Ru(CO)₄* + O* → Ru(CO)₃* + CO₂* on Ru(0001) (10.1 O/nm² precoverage), in-plane cell area 1.59 nm²
functional: RPBE//rev-vdW-DF2
remark: a ligand is bound by another atom than usual; the barrier may be too high, as the path starts above the reactants' lowest state; the barrier may be too low, as DFT didn't follow the whole path; DFT didn't follow the whole path
activation barrier from the separately adsorbed reactants: 2.10 eV

the reaction NH2* + O* → NH* + OH* on Si-terminated ZrSi2(021) (axes c < a < b)
functional: r²SCAN+rVV10//rev-vdW-DF2
remark: the same calculation in rev-vdW-DF2 missed its lab check
activation barrier from the separately adsorbed reactants: 0.95 eV